Calculations on intermetallic MnCu2Ga(110) in Fm-3m, no. 225 (slab thickness = 8.3 Å) with HSE (remark: doubtful) yield a spin polarisation near the Fermi level of -18.54 %. Calculations on a neutral native vanadium interstitial in Mo3 S6 Se2 V1 in Cm, no. 8 (24-atom supercell) with r²SCAN+rVV10 yield a spin polarisation near the Fermi level of 12.94 %, a net spin moment of the cell of 2.775 μB and a largest spin moment on one atom of 2.152 μB. Calculations on Cd substituting for Pt in L10 NiPt in P4/mmm (12.5% Cd) with r²SCAN (remark: doubtful) yield a spin polarisation near the Fermi level of -62.15 %, a net spin moment of the cell of 8.746 μB and a largest spin moment on one atom of 0.808 μB. Calculations on Cd_In in intermetallic Ce2Pd2In in P4/mbm, no. 127 (1/6 substitution) with GGA-PBEsol yield a spin polarisation near the Fermi level of 23.38 % and a largest spin moment on one atom of 0.256 μB. With mBEEF, we obtain for Bi substituting for Cr in Fr2CrSe2 in Ibam (1 in 6) (remark: doubtful: the average over energy may be far from the value at the Fermi level itself, and can even change the other way) a spin polarisation near the Fermi level of 97.49 %. With r²SCAN, we obtain for Hf substituting for Cr in Ta2CrC3 in P-3m1 (1 in 8) a spin polarisation near the Fermi level of 3.99 % and a largest spin moment on one atom of 2.399 μB. With r²SCAN+rVV10, we obtain for the (100) surface of YMn2PN in Cmcm (3.6 Å film) a spin polarisation near the Fermi level of 19.24 % and a largest spin moment on one atom of 3.793 μB. Calculations on Fe_Ti in β-Ti3Au in Pm-3n, no. 223 (1/24 substitution) with r²SCAN yield a spin polarisation near the Fermi level of -2.43 %, a net spin moment of the cell of 0.725 μB and a largest spin moment on one atom of 2.631 μB. Calculations on Mn_V (site 3 of 3) in vanadium sulfide V5S8 in C2/m, no. 12 (1/10 substitution) with r²SCAN yield a spin polarisation near the Fermi level of 85.28 %, a net spin moment of the cell of 20 μB and a largest spin moment on one atom of 3.460 μB. Calculations on intermetallic FeCo7(11-20) in P-6m2, no. 187 (slab thickness = 3.7 Å) with HISS yield a spin polarisation near the Fermi level of 64.05 % and a largest spin moment on one atom of 3.319 μB. Calculations on a (0001) film of Ti6Bi2N (about 14 Å thick (on the ordered crystal's own axes), with As for the outermost Bi) with r²SCAN yield a spin polarisation near the Fermi level of 10.36 % and a largest spin moment on one atom of 0.987 μB. With LDA, we obtain for intermetallic Co2NiCu3 in P3m1, no. 156 (remark: doubtful: the cells may be in different spin or electronic states, so their differences needn't come from the stated change) a spin polarisation near the Fermi level of -47.36 %.